Compound; Symmetry; Functional; B0 [GPa]
ordered Sn₀.₅Si₀.₅O₂; Cmmm; r2SCAN meta-GGA; 260